r²SCAN predicts that a Ga atom (bonded to 4 O; 3.32 Å from the defect) at interstitial H (charge -1; as H on metal; nearest metals In at 1.9 Å, In at 1.9 Å, Zn at 2.3 Å, In at 2.7 Å and Ga at 3.3 Å) in non-crystalline In–Ga–Zn oxide with [In]:[Ga]:[Zn] = 3:2:1 (remark: not checked against measurements; a learned potential made the glass; usually not the lowest form at this charge; without the cell's charged background, about 0.2 eV higher per unit of positive charge; with the core hole its sign may differ) has a Ga 1s BE shift (initial state only) vs. mean Ga BE of the defect-free film of -0.08 eV and an initial-state Ga 1s core-level binding energy shift relative to the same atom in the defect-free structure of 0.08 eV.
r2SCAN on HSE06 geometries gives Co_Ti in rutile titanium dioxide (charge -1, spin 2, about D2h symmetry, nucleus: O with 3 Ti at 1.94 to 1.99 Å, 4.5 Å from the atom with the most spin, mean of 2 alike) (remark: the ground state is unsure) a Voronoi atomic spin population ρ of 0.005 electrons.
r²SCAN predicts that the (Al_Ge + N_Ge) complex in diamond-cubic germanium (at the measured lattice, charge -2, Cs symmetry, atom: the defect's Al, with 1 N and 3 Ge as neighbours) (remark: the cell may be too small) has an on-site IFC along the stiffest principal axis (rest of the lattice fixed) of 15.6 eV/Å², a self-force constant along the middle principal axis with the rest of the lattice frozen of 8.42 eV/Å² and a minimum principal value of the onsite force-constant tensor Φii (all other atoms clamped) of 7.29 eV/Å².
r²SCAN gives an O atom (bonded to 2 In and 2 Ga; 3.68 Å from the defect) at an O vacancy with one H 3.5 Å away (charge -1; as H on metal; the missing O was bonded to 3 In and 1 Zn; the metals nearest to the vacant site are In at 1.9 Å, In at 2.2 Å, In at 2.2 Å, In at 2.4 Å and Zn at 2.9 Å) in non-crystalline In–Ga–Zn oxide with [In]:[Ga]:[Zn] = 4:2:3 (remark: not checked against measurements; a learned potential made the glass; it may ionize in a larger cell; metals trap two of the electrons, and in HSE06 such forms are almost never as stable as charge +1; without the cell's charged background, about 0.2 eV higher per unit of positive charge; with the core hole its sign may differ) an O 1s BE shift (initial state only) vs. mean O BE of the defect-free film of 0.26 eV and an initial-state O 1s core-level binding energy shift relative to the same atom in the defect-free structure of 0.07 eV.